Calculated properties

## HfGeSi$_2$N$_4$O$_2$ (P1)
DFT (PBEsol) results
remark: doubtful: it includes the strain energy of another functional's geometry
energy of mixing from GeSiN2O and HfSiN2O in the Cm structure: 31.00 meV/atom